Computed values

Within HSEsol, tetragonal iron telluride (P4/nmm) (remark: in its own antiferromagnetic order) is found to have a net magnetization of 0.00 μB/atom. FeAl (Pm-3m) was studied in HSE06+D3 (remark: in its own antiferromagnetic order), where its net magnetization equals 0.00 μB/atom. Within vdW-DF2, Pd2HfGa (Fm-3m) is found to have a net magnetization of 0.00 μB/atom. Cr2GaC (P63/mmc) was studied in optB88-vdW (remark: in its own antiferromagnetic order), where its net magnetization equals 0.00 μB/atom.